DFT results

At the r²SCAN level, monoclinic Cu₃InP₂O₈ (C2/m, No. 12) shows a volume of 11 Å³ per atom.

At the r²SCAN level, a Co substitutional in body-centered cubic Ta (substitution level 1/32) (remark: doubtful) shows a density of states within about 0.4 eV of the Fermi energy of 1.149 states/eV per atom.

According to SevenNet-l3i5 (machine-learned potential), hexagonal IrCo₂ intermetallic (P-6m2, No. 187) (remark: not the ground state) has a bulk modulus B of 229 GPa.

At the vdW-DF-cx level, the (100) surface of orthorhombic Ba₂SrAg intermetallic (Pnma, No. 62) (12.7 Å thick film) (remark: doubtful: it includes the strain energy of another functional's geometry) shows a specific surface energy of 0.8 J/m2.